Simulation summary

Task: estimate the r2SCAN meta-GGA result for LiMnAuGa (space group F-43m).
Answer: atomic volume 15.0 Å3/atom